* AlMe2Cl adsorbed on bare monoclinic HfO2(001), undissociated, 0.95 molecules/nm²: r2SCAN+rVV10 (remark: the surface is metastable, as it has a lower form; a bond of the surface opens) d_min(Cl_ads-Hf_surf) 2.46 Å, d_min(Al_ads-O_surf) 1.79 Å, largest change in Al–Cl bond distance upon adsorption 0.320 Å, largest change in Al–C bond distance upon adsorption 0.016 Å